one-shot HSE06 on r2SCAN+rVV10 orbitals and geometries predicts that an m-ZrO₂ (110) slab in vacuum (P21/c, 8 cation layers) (with 2 × (O replaced by 2 F) on each face per 39 Å² cell) (remark: not checked against measurements) has a surface energy (mean of both faces, relative to the crystal and free HF and H2O at 0 K) of -0.4 J/m², an energy relative to the bulk monoclinic (P21/c) phase and free HF and H2O at 0 K of -122.5 meV per cation, an energy change from the bare film (per O replaced by 2 F, taking up HF and giving off H2O, negative if favorable) of -2.141 eV and a change in ionisation energy from the bare film (from the bulk band edge, mean of both faces) of 3.58 eV.
HSE06 on r2SCAN+rVV10 geometries predicts that a free-standing (100) film of 6 cation layers cut from monoclinic (P21/c) Hf0.5Zr0.5O2 (Hf and Zr in alternate planes, 2×1 cell, bare) (remark: not checked against measurements) has a surface energy (mean of both faces) of 1.7 J/m², an energy relative to the bulk monoclinic (P21/c) phase of 489.4 meV per cation and a magnitude of the difference between its faces' vacuum levels of 0.00 eV.
r2SCAN+rVV10 predicts that a free-standing HfO₂ slab (parent phase: tetragonal P42/nmc, orientation: (001), cation layers: 5) (indexed on a 3.6 × 3.6 × 5.2 Å cell, bare) (remark: not checked against measurements; it may have no barrier to the lower form; only metastable) has a surface energy (mean of both faces) of 1.8 J/m², an energy relative to the bulk monoclinic (P21/c) phase of 688.0 meV per cation, an energy above the lowest structure found for this film of 42 meV per cation and a magnitude of the difference between its faces' vacuum levels of 0.01 eV.